Computed values

Crystal, Symmetry, System, Functional, Remark, Result
single interstitial In atom in a-Si3N4, -, EF at midgap, r2SCAN+rVV10 on r2SCAN geometries, not checked against measurements; a learned potential made the glass; the guest binds to a flaw of the glass in some cells, stable charge state q 1 e
K interstitial in a-SiOCN with 11% H, -, EF at midgap, r2SCAN+rVV10 on r2SCAN geometries, not checked against measurements; the glass is a bond-switching model, stable charge state q 1 e
an extra Zn atom in silicon-rich hydrogenated amorphous silicon nitride (SiN:H) with 13% H, -, Fermi level at mid-gap, PBEsol on r2SCAN geometries, not checked against measurements; the glass is a bond-switching model; no lower charge was tried, stable charge state q 0.00 e
SiC (silicon carbide), "P63mc, no. 186", "C-site B impurity at the basal 90° Shockley partial dislocation with Si core, 4H polytype, Burgers vector 1/3⟨1-100⟩, line along ⟨11-20⟩, glide plane (0001), core structure: glide set, with the double-period reconstruction, one defect per 12.3 Å of line", HSE06 on r2SCAN geometries, not checked against measurements, "ground-state charge of the core-segregated defect with EF at the middle of the band gap -1 e; thermodynamically stable defect charge state in bulk, midgap Fermi level -1 e; charge transition level ε(+1/-1) at the dislocation core, relative to the bulk VBM 1.46 eV; charge transition level ε(+1/0) in the bulk, relative to the VBM 0.01 eV; charge transition level ε(0/-1) in the bulk, relative to the VBM 0.59 eV"
single Cu interstitial in amorphous SiO2 containing one OH group for every six Si atoms, -, EF at midgap, PBEsol on r2SCAN geometries, not checked against measurements; the glass is a bond-switching model, stable charge state q 1 e
an extra Zn atom in amorphous Al2SiO5, -, Fermi level at mid-gap, PBEsol on r2SCAN geometries, not checked against measurements; a learned potential made the glass, stable charge state q 2 e
one excess Sb atom in methyl-terminated silicate glass (SiCOH) having 2 methyl groups per 3 Si atoms, -, EF at midgap, PBEsol on r2SCAN geometries, not checked against measurements; the glass is a bond-switching model, stable charge state q 0.00 e
single interstitial Na atom in a-Al2O3, -, EF at midgap, r2SCAN+rVV10 on r2SCAN geometries, not checked against measurements; a learned potential made the glass, stable charge state q 1 e
an extra Na atom in porous organosilicate glass (SiCOH) with two methyl groups to three Si, -, Fermi level at mid-gap, HSE06 on r2SCAN geometries, not checked against measurements; the glass is a bond-switching model, stable charge state q 1 e
one excess Cd atom in methyl-terminated silicate glass (SiCOH) having 2 methyl groups per 3 Si atoms, -, EF at midgap, r2SCAN+rVV10 on r2SCAN geometries, not checked against measurements; the glass is a bond-switching model; no lower charge was tried, stable charge state q 0.00 e
one excess Al atom in amorphous carbon hydrogenated to 36 at.% H, -, EF at midgap, r2SCAN, not checked against measurements; the glass is a bond-switching model; no lower charge was tried; an electronic state is unsure, stable charge state q 0.00 e
single interstitial Li atom in a-MgSiO3, -, EF at midgap, PBEsol on r2SCAN geometries, not checked against measurements; a learned potential made the glass, stable charge state q 1 e
Si (silicon), "Fd-3m, no. 227", "C_i at the Lomer dislocation, Burgers vector 1/2⟨110⟩, line along ⟨110⟩, glide plane (001), core structure: 5/7 ring, one defect per 15.4 Å of line", HSE06 on r2SCAN geometries, not checked against measurements; the crystal between the cell's cores is strongly sheared, "ground-state charge of the core-segregated defect with EF at the middle of the band gap 0.00 e; thermodynamically stable defect charge state in bulk, midgap Fermi level 0.00 e; charge transition level ε(+1/0) in the bulk, relative to the VBM 0.32 eV; charge transition level ε(0/-1) in the bulk, relative to the VBM 1.02 eV"
normal-density amorphous SiO2 prepared by bond switching with a single Ga interstitial, -, EF at midgap, PBEsol on r2SCAN geometries, not checked against measurements; the glass is a bond-switching model, stable charge state q 1 e
single interstitial Cu atom in a-Na2Si2O5, -, EF at midgap, PBEsol on r2SCAN geometries, not checked against measurements; a learned potential made the glass, stable charge state q 1 e
single interstitial Co atom in a-HfO2, -, EF at midgap, PBEsol on r2SCAN geometries, not checked against measurements; a learned potential made the glass, stable charge state q 2 e
single interstitial Sb atom in a-Al2O3, -, EF at midgap, DD-PBE0 on r2SCAN geometries, not checked against measurements; a learned potential made the glass, stable charge state q 1 e
C (carbon), "Fd-3m, no. 227", "As substituting for C at the Lomer dislocation, Burgers vector 1/2⟨110⟩, line along ⟨110⟩, glide plane (001), core structure: 5/7 ring, one defect per 10.1 Å of line", HSE06 on r2SCAN geometries, not checked against measurements; the crystal between the cell's cores is strongly sheared, "ground-state charge of the core-segregated defect with EF at the middle of the band gap 1 e; thermodynamically stable defect charge state in bulk, midgap Fermi level 1 e; charge transition level ε(+1/0) at the dislocation core, relative to the bulk VBM 2.80 eV; charge transition level ε(0/-1) at the dislocation core, relative to the bulk VBM 3.81 eV; charge transition level ε(+1/0) in the bulk, relative to the VBM 5.06 eV"
single interstitial Al atom in a-MgAl2O4, -, EF at midgap, r2SCAN, not checked against measurements; a learned potential made the glass, stable charge state q 3 e
single interstitial Sb atom in a-InGaZnO4, -, EF at midgap, DD-PBE0 on r2SCAN geometries, "not checked against measurements; a learned potential made the glass; the cell was lower at charge +3 and +4, which isn't counted", stable charge state q 5 e
single K impurity in phosphosilicate glass at 1 P : 8 Si, -, EF at midgap, PBEsol on r2SCAN geometries, not checked against measurements; the glass is a bond-switching model, stable charge state q 1 e
isolated In atom dissolved interstitially in an amorphous Si-rich SiN:H dielectric (H atomic fraction 13%), -, EF at midgap, DD-PBE0 on r2SCAN geometries, not checked against measurements; the glass is a bond-switching model, stable charge state q 1 e
single interstitial Al atom in a-SrTiO3, -, EF at midgap, DD-PBE0 on r2SCAN geometries, not checked against measurements; a learned potential made the glass, stable charge state q 3 e
an extra Al atom in amorphous SiO2 with one OH group to six Si, -, Fermi level at mid-gap, HSE06 on r2SCAN geometries, not checked against measurements; the glass is a bond-switching model, stable charge state q 1 e
single interstitial Ni atom in a-Al2O3, -, EF at midgap, PBEsol on r2SCAN geometries, not checked against measurements; a learned potential made the glass, stable charge state q 1 e
extra La atom in OSG (SiCOH) with a methyl group on every Si, -, EF at midgap, HSE06 on r2SCAN geometries, not checked against measurements; the glass is a bond-switching model; a higher charge may be more stable, stable charge state q 1 e
an extra Mo atom in silicon-rich hydrogenated amorphous silicon nitride (SiN:H) with 13% H, -, Fermi level at mid-gap, DD-PBE0 on r2SCAN geometries, not checked against measurements; the glass is a bond-switching model; no lower charge was tried, stable charge state q 0.00 e
an extra Li atom in hydrogenated amorphous carbon (a-C:H) with 36% H, -, Fermi level at mid-gap, r2SCAN, not checked against measurements; the glass is a bond-switching model; no lower charge was tried; charge or spin leaves the guest in some cells, stable charge state q 0.00 e
single interstitial La atom in a-Si2N2O, -, EF at midgap, PBEsol on r2SCAN geometries, not checked against measurements; a learned potential made the glass; the guest binds to a flaw of the glass in some cells, stable charge state q 1 e
extra Ir atom in fluorosilicate glass (SiOF) with 7% F, -, EF at midgap, r2SCAN, not checked against measurements; the glass is a bond-switching model, stable charge state q 0.00 e
an extra Ga atom in amorphous Al2O3, -, Fermi level at mid-gap, DD-PBE0 on r2SCAN geometries, not checked against measurements; a learned potential made the glass, stable charge state q 3 e
single interstitial Cu atom in a-Si3N4, -, EF at midgap, PBEsol on r2SCAN geometries, not checked against measurements; a learned potential made the glass; the guest binds to a flaw of the glass in some cells, stable charge state q 1 e